DFT results

Compound & Space group & System & Theory & Energy measured from that of the R3̄m ordering with an unlike-pair fraction of 40% [meV atom⁻¹] \\
\hline
Pb₄S₂SeTe & R3m, no. 160 & R3m order with 20% unlike pairs & GGA-PBEsol & 0.147 \\